[vdW-DF] Mo3VS8 (space group Imm2) (remark: doubtful: it includes the strain energy of another functional's geometry): formation enthalpy = -0.96 eV per atom
[r²SCAN] HfTiRuN3 (space group P3m1) (remark: doubtful: it includes the strain energy of another functional's geometry): formation enthalpy = -1.17 eV per atom
[PBEsol] WRuP2Cl2 (space group P-6m2) (remark: doubtful: it includes the strain energy of another functional's geometry): formation enthalpy = -0.11 eV per atom
[PBEsol] Nb3C2 (space group P63/mmc): formation enthalpy = -0.43 eV per atom
[PBEsol] PtPdGe (space group I-4m2): formation enthalpy = -0.45 eV per atom
[PBE] ScVMnOs (space group F-43m) (remark: doubtful): formation enthalpy = -0.19 eV per atom
[MACE-MPA-0 (machine-learned potential)] Pb3CdSn2S6 (space group Cmmm): formation enthalpy = -0.48 eV per atom
[LDA] Zr2S2SeTe (space group P3m1): formation enthalpy = -1.23 eV per atom
[PET-OMat-S (machine-learned potential)] NaBiTe2 (space group R3m) (remark: doubtful: it relaxed to a cell whose proportions differ from the given one's by over 8%): formation enthalpy = -0.38 eV per atom
[rSCAN] Au2Cl3 (space group R-3c) (remark: doubtful: it includes the strain energy of another functional's geometry): formation enthalpy = -0.09 eV per atom
[LDA] TiSiC2 (space group P3m1): formation enthalpy = -0.15 eV per atom
[PET-OMat-S (machine-learned potential)] CaMnFeAs2 (space group I-4m2): formation enthalpy = -0.52 eV per atom
[PBE] quartz-type BeF2 (space group P3121): formation enthalpy = -3.21 eV per atom; vs experiment: formation enthalpy = -1026.8 kJ/mol (quartz type, 298 K)
[PBE] Y2BiNbO7 (space group Imma): formation enthalpy = -2.73 eV per atom
[MS2] ZrMoN2 (space group P-3m1), P-3m1 order with 8% unlike pairs (remark: doubtful: it includes the strain energy of another functional's geometry): formation enthalpy = -0.87 eV per atom
[MACE-MPA-0 (machine-learned potential)] Sc2In2AlN5 (space group R3m): formation enthalpy = -0.86 eV per atom